Formula  Space group  Case  Method  Electron effective mass m* [mₑ]  experiment
beta-silicon nitride  P6_3/m  +0.75% shear strain between [11-20] and [1-100]  PBE  0.50  Si3N4 (amorphous): electron mass 0.5 m_e (film, approximate value)